Simulation summary

Calculations on AgCa2Si3 (Fmmm, #69) (r2SCAN-relaxed structure, a < b < c) with DFT (PBEsol) yield a product ρλ of resistivity and mean free path (constant mean free path, along a) of 41.3 ×10⁻¹⁶ Ω m², a product ρλ of resistivity and mean free path (constant mean free path, along b) of 89.2 ×10⁻¹⁶ Ω m², a product ρλ of resistivity and mean free path (constant mean free path, along c) of 71.3 ×10⁻¹⁶ Ω m² and a product ρλ of resistivity and mean free path (constant mean free path, from the conductivity's mean over directions) of 60.7 ×10⁻¹⁶ Ω m².
With r²SCAN ΔSCF, we obtain for an O atom (neighbours Ga at 1.83 Å (which has 4 O), Ga at 1.84 Å (4 O), Zn at 2.06 Å (4 O)) in amorphous In-Ga-Zn oxide (In:Ga:Zn = 2:3:1) (defect-free, quenched sample 1) (remark: not checked against measurements; a learned potential made the glass) a core-level O 1s binding-energy shift (relative to its element's mean in the defect-free film) of 0.35 eV.